Simulation summary

At the DFT (r2SCAN) level, Rb2Cr4O7 in Cm shows a highest spin moment of any atom of 3.040 Bohr magnetons.

According to PBE+U, CsCoTe2O8 in C2/m has a highest spin moment of any atom of 3.100 Bohr magnetons.

According to DFT-LDA, PbMnI4 in R-3m has a highest spin moment of any atom of 4.766 Bohr magnetons.

At the DFT (r2SCAN) level, NaMnSn3O8 in Cm shows a highest spin moment of any atom of 3.770 Bohr magnetons.

At the PBE+U level, Na3Ag3CoO4 in P63mc shows a highest spin moment of any atom of 2.590 Bohr magnetons.

According to DFT (PBEsol), CsVBr3 in P63/mmc (ε_biax = -3% in the (0001) plane) has a highest spin moment of any atom of 2.478 Bohr magnetons, a strain energy of 7.665 meV/atom and an average in-plane stress (tensile positive) of -1.390 GPa. As measured, unstrained CsVBr3 (CsNiCl3 type, P63/mmc) has an ordered moment of 1.8 μB (for V, extrapolated to 0 K, neutron diffraction).

At the PBE+U level, GdRhSb2 in P4/nmm shows a highest spin moment of any atom of 6.930 Bohr magnetons.

At the PBE+U level, Co5CrO8 in R-3m shows a highest spin moment of any atom of 2.900 Bohr magnetons.

At the DFT (r2SCAN) level, RbPCrO4 in Pna21 shows a highest spin moment of any atom of 3.700 Bohr magnetons.

According to DFT (r2SCAN), Sr2FeSb2O8 in C2/m has a highest spin moment of any atom of 3.670 Bohr magnetons.

At the PBE+U level, NaMn3Co4O12 in Im-3 shows a highest spin moment of any atom of 3.920 Bohr magnetons.

According to DFT (PBEsol), Sb2FeAlO6 in C2/m (remark: doubtful) has a highest spin moment of any atom of 2.201 Bohr magnetons.